[LAK on r²SCAN geometries] a-InGaZnO4 (low density, 4.75 g/cc), O atom (bonded to 2 Ga and 1 Zn; 2.82 Å from the defect) at an O vacancy holding one H (charge +1; as H on metal; the missing O was bonded to 2 Ga and 1 Zn; nearest metals Ga at 1.7 Å, Ga at 1.9 Å, Zn at 2.3 Å, Ga at 3.6 Å and In at 3.8 Å) (remark: such values missed their lab check; a learned potential made the glass): ¹⁷O quadrupole coupling C_Q (eQV_zz/h) = 5.02 MHz